Computed values

DD-RSH-CAM run on GaAs, substitutional selenium impurity at the arsenic site (remark: this method missed its lab check) finished: highest stable charge state = 1 e, lowest charge state that is stable = 0.00 e